First-principles data

We ran TASK on vacant O site near the junction of GeO2 with the (110) surface of Ge (distance to interface 1 = 4.4 Å, in a-GeO2, Ge coordination number 2) (remark: one site in one model; one charge is only metastable; the same calculation in HSE06 missed its lab check) and found that its +2/+1 CTL with respect to the VBM of Ge is -0.49 eV, its +2/0 CTL with respect to the VBM of Ge is -0.99 eV and its +1/0 CTL with respect to the VBM of Ge is -1.48 eV.